Computed values

Calculations on In4Sn3O12(01-1) surface in P-1 with DFT-r2SCAN yield a surface energy σ of 1.09 J/m^2.
Calculations on CaPd2Ge2(103) surface in I4/mmm with DFT-r2SCAN yield a surface energy σ of 0.88 J/m^2.
With DFT-r2SCAN, we obtain for ordered Mg0.5Zn0.5TiO3(0001) surface in R3 a surface energy σ of 0.99 J/m^2.
With DFT-r2SCAN, we obtain for La3Ag3Bi4(111) surface in I-43d a surface energy σ of 0.86 J/m^2.